Calculations on PdAuIn8 (space group C222) with DFT (PBE) yield a volume per atom of 25.2 A^3/atom.

With PET-OMat-S (machine-learned potential), we obtain for Fe2Co4Ni (space group C2/m) (remark: without LO-TO splitting) a highest Γ-point phonon frequency of 271 cm-1.

Calculations on V2W2S7Se (space group #6) with PBE+D3(BJ) yield a lattice constant a of 5.488 Å, a length of lattice vector b of 3.165 Å, a unit cell dimension c of 11.93 Å and a ∠(a, c) of the conventional cell of 90.28 °.

Calculations on a neutral Mo vacancy (site 1 of 3) in TiMo7N8 (space group P3m1) (32-atom cell, from the pure elements) with DFT (PBE) yield an E_f of 1.17 eV.

Calculations on a (100) slab of NiCoGeSi (space group #4) (4.6-Å-thick slab) with DFT-LDA (remark: doubtful: it includes the strain energy of another functional's geometry) yield a surface energy γ of 1.52 J/m^2.

Calculations on Hf4ZrN5 (space group I4/mmm) with MACE-MPA-0 (machine-learned potential) yield a bulk modulus of 276 GPa.

With DFT-LDA, we obtain for the (11-20) surface of TaNbN2 (space group P-6m2) (8.8 Å film) (remark: doubtful: it includes the strain energy of another functional's geometry) a surface energy γ of 3.76 J/m^2.

With GFN1-xTB (tight binding), we obtain for ordered AlAs0.25P0.75 (space group #215) a volume per atom of 21.4 A^3/atom.

With DFT-LDA, we obtain for a neutral Te vacancy (5-fold site) in ScTaGe2Te2 (space group P4mm) (24-atom cell) a DOS near EF (about ±0.4 eV) of 0.363 states/eV per atom.

Calculations on a neutral gallium antisite on the phosphorus site (Ga_P) in GaP (gallium monophosphide) (space group #166) (28-atom simulation cell) with DFT (PBE) yield a calculated largest energy gap near the Fermi level of 0.458 eV and a calculated ε(lowest unoccupied) − ε(highest occupied) of 0.000 eV. When GaP (phase not stated) is measured, the band gap is 2.26 eV (indirect, p-type).

With AM05, we obtain for phosphorus substituting for tellurium (P_Te) (next to 1 Mg and 3 Zn) in Zn2MgTe3 (space group #156) (x_P = 8.33%) (remark: doubtful) a net spin magnetic moment per cell of 0.395 Bohr magnetons and a highest spin moment of any atom of 0.077 Bohr magnetons.

Calculations on RhIrSr2Ba2O8 (space group #38) with DFT (PBEsol) yield a DOS near EF (about ±0.4 eV) of 0.462 states/eV per atom, a spin polarization ratio near the Fermi energy of -14.02 % and a highest spin moment of any atom of 0.474 Bohr magnetons.

Calculations on a nanosheet of MoTaS4 (space group #12) (2L) with rev-vdW-DF2 yield a work function Φ of 6.19 eV.

Calculations on tantalum substituting for zirconium (Ta_Zr) in AlWZrC (space group #187) (on 1 of 8 sublattice sites) with DFT (PBE) (remark: doubtful: it includes the strain energy of another functional's geometry) yield a substitution energy E_sub of 0.28 eV.

Calculations on silver substituting for titanium (Ag_Ti) in TiHfC (space group #65) (on 1 of 8 sublattice sites) with r2SCAN meta-GGA yield a DOS near EF (about ±0.4 eV) of 0.532 states/eV per atom.

Calculations on the (11-20) surface of Cu2GaBi (space group P-6m2) (6.1 Å film) with DFT (PBEsol) yield a mean NN distance of 2.522 Å, a z_max − z_min of the slab's atomic positions of 4.567 Å and a minimum interatomic distance of 2.431 Å.

Calculations on a neutral selenium antisite on the tellurium site (Se_Te) (next to 1 Bi and 2 Sb) in a sheet of Bi2Sb2SeTe5 (20-atom simulation cell) with PBE0@PBE (remark: doubtful) yield a valence band maximum below the vacuum level of 5.84 eV.

Calculations on a sheet of SnCuS2 (space group P4mm) (2 layers) with rSCAN (remark: doubtful) yield a work function Φ of 4.48 eV.

Calculations on LaBi3Al4O12 (space group Im-3m) with TPSS (remark: doubtful: it includes the strain energy of another functional's geometry) yield a mixing enthalpy with respect to Pm-3m LaAlO3 and Pm-3m BiAlO3 of -2.202 meV/atom.

With HSE06 hybrid DFT, we obtain for Tl3AsO4 (space group P63) a calculated largest energy gap near the Fermi level of 3.570 eV and a calculated ε(lowest unoccupied) − ε(highest occupied) of 3.570 eV.

With DFT (PBEsol), we obtain for a neutral Se vacancy (next to 2 Ga and 4 In) in InGaSe2 (space group P4/mmm) (32-atom cell, from the pure elements) an E_f of 1.20 eV.

Calculations on the (110) surface of rock-salt TiN (space group Fm-3m) (9.0 Å film) with WC yield a work function Φ of 2.93 eV. In the lab, TiN (Fm-3m) shows a work function of 4.7 eV.

Calculations on silver substituting for platinum (Ag_Pt) in orthorhombic platinum monosilicide (space group #62) (x_Ag = 25%) with DFT (PBEsol) yield a lattice constant a of 5.647 Å, a length of lattice vector b of 3.608 Å, a unit cell dimension c of 6.017 Å, a mean dopant–neighbour distance over the 10 closest atoms of 2.722 Å and an atomic volume change ΔΩ/Ω0 of 2.909 %.

Calculations on AlNO4 (space group #82) with PBE0@PBE yield a calculated smallest valence-to-conduction band gap at the same k-point of 9.133 eV.

Calculations on a nanosheet of CdI2-type platinum(IV) selenide (3L) with DFT (PBE) yield a density of states at the Fermi level of 0.162 states/eV per atom.

Calculations on KCsSe3 (space group #8) with DFT (PBEsol) yield a crystallographic density Dx of 4.143 g/cm^3, a mean NN distance of 2.812 Å, a lattice constant a of 11.16 Å, a length of lattice vector b of 7.594 Å, a unit cell dimension c of 7.733 Å and a ∠(a, c) of the conventional cell of 90.78 °.

With PBE+D3, we obtain for In3Se2S (space group #8) a hole effective mass (harmonic mean over directions) of 0.155 m_e.

With r2SCAN+rVV10, we obtain for CrI2 (space group Cmc21) a calculated E_gap of 0.21 eV.

With DFT (PBEsol), we obtain for a nanosheet of Y8Cl7F (remark: doubtful) a DOS near EF (about ±0.4 eV) of 1.082 states/eV per atom.

With PBE0@PBE, we obtain for a (110) slab of Li3Cl2I (space group #139) (13.7-Å-thick slab) an electron affinity χ of 0.94 eV.

With rev-vdW-DF2, we obtain for TiNiCdTe4 (space group #160) a volume per atom of 24.7 A^3/atom.

Calculations on a neutral vacant nitrogen site (Va_N) (next to 6 Sc) in Y2Sc3N5 (space group #139) (50-atom simulation cell) with r2SCAN+D3(BJ) yield a calculated largest energy gap near the Fermi level of 0.533 eV and a calculated ε(lowest unoccupied) − ε(highest occupied) of 0.000 eV.